1. MoH2Cp2 adsorbed on Mo(110) precovered with 10.3 CO per nm², 1.75 nm² cell: rev-vdW-DF2 (remark: this method missed its lab check on clean surfaces; an adsorbate's ring lies on the surface, and has nearly left its metal; an adsorbed state may be short-lived; it may split as it lands) change in adsorption energy from the clean surface (positive if weaker) 2.40 eV
2. (CH3)2NNH2 on the Ru(0001) surface at a 2,4-dimethylpentadienyl precoverage of 1.3 nm⁻², 1.59 nm² cell, dmpd: 2,4-dimethylpentadienyl: optB88-vdW//rev-vdW-DF2 (remark: the same calculation in rev-vdW-DF2 missed its lab check on clean surfaces; the clean surface's cell may differ in width) change in adsorption energy from the clean surface (positive if weaker) 0.22 eV
3. Ir(MeCp)(cod) adsorbed on Ir(111) precovered with 7.4 O per nm², 1.61 nm² cell, cod: 1,5-cyclooctadiene: r²SCAN+rVV10//rev-vdW-DF2 (remark: the same calculation in rev-vdW-DF2 missed its lab check on clean surfaces; includes a transfer of charge that depends on the cell, and is probably overstated; it binds differently on the clean surface) change in adsorption energy from the clean surface (positive if weaker) 0.14 eV
4. Rh(MeCp)(chd) adsorbed on Rh(111) precovered with 7.6 O per nm², 1.57 nm² cell, chd: 1,3-cyclohexadiene: rev-vdW-DF2 (remark: this method missed its lab check on clean surfaces; includes a transfer of charge that depends on the cell, and is probably overstated; the layer has a lower arrangement that the search missed; the search may have missed a lower arrangement of the layer; it binds differently on the clean surface) change in adsorption energy from the clean surface (positive if weaker) 0.19 eV